Calculated properties

crystal	space group	case	method	remark	defect formation energy [eV]
cesium silver chloride (CsAgCl2)	P4/nmm, no. 129	neutral V_Cs center, relative to the pure elements, supercell of 32 atoms	WC	-	4.65
Hf2TiGeO8	P2/m, no. 10	neutral V_O center (next to 1 Ge and 2 Hf), relative to the pure elements, supercell of 24 atoms	MS0	doubtful: it includes the strain energy of another functional's geometry	5.43
SnGe8Si3	Pm, no. 6	neutral V_Ge center (site 5 of 8), relative to the pure elements, supercell of 24 atoms	DFT-PBEsol	doubtful: a label or description may not fit the structure that was computed	1.34
yttrium palladium arsenide (YPdAs)	P4/nmm, no. 129	neutral N_i center, relative to the pure elements, supercell of 24 atoms	PET-MAD-S 1.6 (machine-learned potential)	-	0.38
Ca2Pt3CuAl4	P-4m2	neutral Al vacancy (site 1 of 3), 30-atom cell, from the pure elements	hybrid DFT (HSE06)	doubtful: it includes the strain energy of another functional's geometry	2.26
MgNiF5	C2/c	neutral O interstitial, 28-atom cell, from the pure elements	hybrid DFT (HSE06)	not the ground state; doubtful: it includes the strain energy of another functional's geometry	2.63
Y6Ge2As3Se	P-1, no. 2	neutral B_i center, relative to the pure elements, supercell of 36 atoms	DFT-PBEsol	-	0.25
SnPt2S2Se4	C2/m, no. 12	neutral Sn_Pt center, relative to the pure elements, supercell of 27 atoms	hybrid DFT (HSE06)	doubtful: it includes the strain energy of another functional's geometry	0.40
intermetallic Au2Bi3	P63/mmc, no. 194	neutral V_Bi center (6-fold site), supercell of 30 atoms, under gold-rich conditions	hybrid DFT (HSE06)	doubtful: it includes the strain energy of another functional's geometry	1.01
Pb7S3Se4	C2/m, no. 12	neutral V_Pb center (next to 2 S and 4 Se), relative to the pure elements, supercell of 28 atoms	PET-OMat-S (machine-learned potential)	-	1.84
magnesium ruthenium hydride (Mg2RuH6)	Fm-3m, no. 225	neutral V_H center, relative to the pure elements, supercell of 72 atoms	hybrid DFT (HSE06)	doubtful: it includes the strain energy of another functional's geometry	1.39
Zn2GeSiN4	I-42m	neutral Si vacancy, 40-atom cell, from the pure elements	MACE-MPA-0 (machine-learned potential)	-	9.32
Mn3Ir	Pm-3m	neutral C interstitial, 32-atom cell, Mn-rich	AM05	doubtful: it includes the strain energy of another functional's geometry	-1.15
Nb4GaC2P	P-6m2, no. 187	neutral V_P center, relative to the pure elements, supercell of 32 atoms	DFT (r2SCAN)	-	2.84
Zn4HfSnO8	P2/m	neutral H interstitial, 28-atom cell, from the pure elements	r2SCAN+rVV10	-	0.80
Ba2AuTe2F2	P-4m2	neutral Ba vacancy, 28-atom cell, from the pure elements	DFT (r2SCAN)	-	6.06